Simulation summary

| formula | space group | case | functional | remark | result |
|---|---|---|---|---|---|
| H2O2* → OOH* + H* on acac-precovered Mo(110) (2.3 acac/nm²) | - | 1.75 nm² cell, acac: acetylacetonate | rev-vdW-DF2 | this method missed its lab check on clean surfaces' barriers; the layer has a lower arrangement that the search missed; only an estimate, as no saddle converged; a reactant or product has no intact minimum | E_TS − E(gas-phase reactant) -0.36 eV |
| low-cristobalite SiO2(101) (single-silanol coverage: 4.9 nm⁻²) | - | band of the bend of OH bonded to Hf (mixed with the Hf-O stretch of OH bonded to Hf; torsion of OH bonded to Si; one mode per cell) at the reacting site after the step Hf-O-H* + InMe3 → Hf-O-InMe2* + CH4 (earlier: HfCl4 binds at O-H and loses Cl as HCl, then H2O replaces the grafted group's Cl with OH, releasing HCl (three times)), cell covering 1.6 square nanometres | rev-vdW-DF2 | such values missed their lab check in r2SCAN+rVV10; the product may have lower forms | harmonic vibrational frequency 504 cm-1 |
| a-In-Ga-O (cation ratio In:Ga = 2:1) | - | Ga atom (bonded to 5 O; to 4 O without the defect; 3.45 Å from the defect) at interstitial H (charge -1; as H on metal; nearest metals Ga at 1.6 Å, In at 2.1 Å, In at 2.6 Å, In at 3.2 Å and In at 3.5 Å) | HSE06 on r2SCAN geometries | such values missed their lab check; a learned potential made the glass; usually not the lowest form at this charge | ⁷¹Ga quadrupolar coupling constant C_Q -8.9 MHz |
| cubic Y2O3 | Ia-3 | Ca on Y's site next to N on O's site, in its lowest form at each charge | DD-r2SCAN | not checked against measurements | trace of the relaxation volume tensor for q = +1, E_F at the VBM 3.9 Å³; relaxation volume in charge state +1 with the Fermi level at the conduction band minimum 8.6 Å³ |
| ZnO(0001) (wurtzite, hydroxylated, 5.6 bridging OH/nm²) | - | N atom (bonded to 2 C and Hf; one of 2 alike) of intact adsorbed HfCp(NMe2)3, coverage 0.92 × 10¹⁴ cm⁻² | HSE06 ΔSCF on r2SCAN+rVV10 geometries | its lab check passed, but had no case like this; the slab has an unscreened polarization field; partly dissociated, with a bond stretched by over 18%; the slab's own field lowers the top's lines by roughly 0.2 eV against the substrate's; a bond of the surface opens | binding energy E_b of the nitrogen 1s level with respect to the vacuum level of the surface without adsorbates (calibrated to one measured line) 399.84 eV |
| wurtzite ZnS with Cd on 41.7% of the cation sites | - | stress-free, one quasi-random Zn28Cd20S48 cell, single domain | r2SCAN+rVV10 | not checked against measurements | d33 piezoelectric coefficient 5.1 pm/V; d31 piezoelectric coefficient -2.9 pm/V; d15 piezoelectric coefficient -8.5 pm/V; effective thin-film piezoelectric constant d33,f, clamped in plane, along c 2.84 pm/V |
| a-InGaZnO4 terminated by OH at an areal density of 6.9 nm⁻² | - | loss peak (mostly the O-H stretch of hydrogen-bonded OH bonded to two Zn) in the infrared difference spectrum (after less before, reacting groups only, field normal to the surface, 20 cm-1 line width) of the step O-H* + O-AlCl2* → (O)2AlCl* + HCl (earlier: AlCl3 monomer binds at O-H and loses Cl as HCl), cell covering 1.2 square nanometres | r2SCAN+rVV10 | such values missed their lab check in r2SCAN+rVV10; one small patch, and a learned potential made the glass; other bonds also changed, which the equation doesn't show; the product may have lower forms | harmonic vibrational frequency 3659 cm-1 |
| bare alpha-Al2O3 (0001) | - | C atom (bonded to 3 H and N) of intact adsorbed MeNH2, coverage 0.73 × 10¹⁴ cm⁻² | PBEsol ΔSCF on r2SCAN+rVV10 geometries | - | binding energy E_b of the carbon 1s level with respect to the vacuum level of the surface without adsorbates (calibrated to one measured line) 291.98 eV |
| unsupported (110) nanosheet comprising 6 cationic layers of t-ZrO2 (P42/nmc) | - | indices referred to a 3.6 × 3.6 × 5.2 Å cell, 2 O adsorbed as peroxide per 26 Å² surface cell on each side | HSE06 on r2SCAN+rVV10 geometries | not checked against measurements; the bare film is only metastable; it may have no barrier to the lower form; only metastable | chemisorption energy per O from O2 as a peroxo species on the bare film (negative when favoured) 0.164 eV; ΔIP vs. bare film (bulk VBM reference, mean of both surfaces) 0.35 eV |
| Fe on Ga's site near the interface of amorphous Al2O3 on amorphous InGa3Zn2O8 | - | 0.4 Å into the amorphous InGa3Zn2O8 from interface 1, at a site bonded to 4 O | HSE | one site in one model; includes a wider rearrangement of the stack; not converged with the cell's size; an unsure charge correction | E − E_V of amorphous InGa3Zn2O8 for the vertical +2 → +1 transition 2.46 eV; lattice relaxation energy following the vertical +2 → +1 transition 1.40 eV; E − E_V of amorphous InGa3Zn2O8 for the vertical +1 → +2 transition 0.14 eV; lattice relaxation energy following the vertical +1 → +2 transition 0.92 eV; ΔQ (+2/+1) 2.6 amu^½ Å |
| N(CH3)4⁺-assisted Ge–Si cleavage by aqueous OH⁻ in the GeH(OH)2-SiH3 model of SiGe | - | 3 extra explicit H2O, [preassociated etchant] = 1 M, associative mechanism | PBE0-D3(BJ)/SMD//B3LYP-D4 | this method missed its lab check; ωB97M-V's barriers for Ge and SiGe are far above those from measured etch rates | free energy of activation ΔG_act (25 °C, max. rise from reactants or any prior minimum) 73.0 kJ mol⁻¹; log10 k (Eyring, per bond, k in s⁻¹, 25 °C, 1 M preassociated etchant) 0.0 |
| reaction Ti(N(CH3)2)Cl2* → Ti(N(CH3)2)Cl* + Cl* on Si/Ti-terminated Ti5Si3(0001) | - | - | optB88-vdW//rev-vdW-DF2 | this method puts whole depositions too far uphill; the program warned about an electronic state | ΔE of reaction with adsorbates at infinite separation -0.41 eV |
| a-Ga-Zn-O (cation ratio Ga:Zn = 2:1) | - | Zn atom (bonded to 4 O; 3.44 Å from the defect) at interstitial H (charge -1; as H on metal; nearest metals Zn at 1.7 Å, Ga at 1.7 Å, Ga at 2.8 Å, Ga at 3.0 Å and Ga at 3.4 Å) | r²SCAN | not checked against measurements; a learned potential made the glass; usually not the lowest form at this charge; without the cell's charged background, about 0.2 eV higher per unit of positive charge; with the core hole its sign may differ | initial-state Zn 1s core-level binding energy shift relative to the Zn average in the defect-free film 0.44 eV; Zn 1s binding energy shift without final-state effects, relative to the same atom in the absence of the defect -0.27 eV |
| T-phase (P4mm) BaTiO3 (001) layer between two grounded Pt (001) contacts | - | 17-cation-plane film, TiO2-ended, fcc Pt epitaxially strained to the film, abrupt interfaces, one polar domain, outermost cation layer at the top interface 100 % Hf, positive bound charge at the top interface | LDA on r2SCAN+rVV10 geometries | not checked against measurements; a band edge may be pinned at the Fermi level | out-of-plane electric field E_film (negative if opposed to the polarization P) 0.4 MV/cm |
| carbon (C) | Fd-3m | (S_C + S_C) complex, charge -1, spin 1/2, about Cs symmetry, nucleus: C with 3 C at 1.52 to 1.55 Å and 1 S at 2.10 Å, 2.1 Å from the atom with the most spin | PBEsol on HSE06 geometries | - | ¹³C Fermi contact term a 58.9 MHz; ¹³C anisotropic hyperfine parameter b (A∥ = a + 2b) 10.1 MHz; spin density integrated over the atom's Voronoi cell 0.087 electrons |
| CH3OH adsorbed on Ru(0001) precovered with 11.8 F per nm² | - | 1.02 nm² cell | rev-vdW-DF2 | - | shortest adsorbate-to-substrate O–Ru bond distance 2.07 Å; max. C-H bond length (adsorbate) 1.10 Å; carbon–oxygen bond length in the adsorbate 1.45 Å; oxygen–hydrogen bond length in the adsorbate 1.01 Å |
| monolayer Ga2Se2Te in the α-In2Se3 structure with atomic sequence Se–Ga–Se–Ga–Te from bottom to top | - | the polar form is the one with its fourfold metal below, uniform polarization reversal at fixed lattice, at the transition state | r2SCAN+rVV10 | not checked against measurements | shortest Ga–Se bond length for 6-coordinate Ga 2.45 Å; maximum Ga–Se bond length for Ga with coordination number 6 3.10 Å; Ga–Se separation, Ga with coordination 4 2.31 Å; shortest Ga–Te bond length for 4-coordinate Ga 2.61 Å; maximum Ga–Te bond length for Ga with coordination number 4 2.62 Å |
| gaseous Cu(C2H5)(hfac)I | - | hfac: hexafluoroacetylacetonate | ωB97X-D3(BJ) | a species has a lower, rearranged form | μ_tot 3.15 D |
| ZrSi2 | Cmcm | free-standing 4.71 nm thick (010) film, 31 atomic layers, both faces Si-terminated and cut 2.14 Å above the next Zr layer, 300 K, current along [001], by projection on atomic spheres | r²SCAN | - | layer-resolved ballistic conductance fraction (layer 1 from the top, Si plane) 8.6 %; layer-resolved ballistic conductance fraction (layer 2 from the top, Zr plane) 7.6 %; layer-resolved ballistic conductance fraction (layer 3 from the top, Si plane) 1.2 %; layer-resolved ballistic conductance fraction (layer 4 from the top, Si plane) 0.9 %; layer-resolved ballistic conductance fraction (layer 5 from the top, Zr plane) 4.2 %; layer-resolved ballistic conductance fraction (layer 6 from the top, Si plane) 1.5 % |
| Cl elimination from adsorbed SiCl4 to adsorbed SiCl3 on Si-terminated Mo3Si(110) already carrying 7.4 Cl/nm² | - | 1.35 nm² of surface per periodic cell | r2SCAN+rVV10//rev-vdW-DF2 | the same calculation in rev-vdW-DF2 missed its lab check on clean surfaces' barriers; the layer rearranges into a higher form than its reference, and a lower one may exist | E_a from the adsorbed reactant 1.91 eV; E_TS − E(gas-phase reactant) 1.54 eV |
| gallium nitride (GaN) | - | (As_N + Mn_Ga) complex, charge -1, spin 5/2, about C3v symmetry, nucleus: N with 4 Ga at 1.96 to 1.99 Å, 2.68 Å from the atom with the most spin | r2SCAN on HSE06 geometries | - | C_Q(¹⁴N) 0.11 MHz; spin density integrated over the atom's Voronoi cell 0.048 electrons |
| Ru2Al3 | I4/mmm | Nb migration by the vacancy mechanism, on Al's site, paired with a vacancy of Al | optB86b-vdW on r2SCAN geometries | not checked against measurements; a lower, disordered structure isn't counted | solute–vacancy binding energy (positive = attractive) 0.08 eV |
| TiSi2O6 in the amorphous state | - | one Kr atom, site of lowest insertion energy in one supercell, nearest atom of the unperturbed glass 3.07 Å from its center, tightest contact Kr–O 3.17 Å | rev-vdW-DF2 on r2SCAN+rVV10 geometries | not checked against measurements; a learned potential made the glass | incorporation energy E_inc (free-gas reference, negative means bound) -0.21 eV |
| polar orthorhombic (Pca21) Hf0.5Zr0.5O2 with Si on 3.12% of the cation sites and Ce on 3.12% of the cation sites | - | zero stress, single Hf15Zr15SiCeO64 SQS, homogeneous polarization switching via Pbcm, O ions crossing the cation planes | GGA-PBEsol | the same calculation in r2SCAN+rVV10 missed its lab check; real films switch at far lower fields | intrinsic switching field from the maximum slope of the energy path, forward 23.5 MV/cm; E_c,int from the path's maximum slope, backward direction 18.6 MV/cm |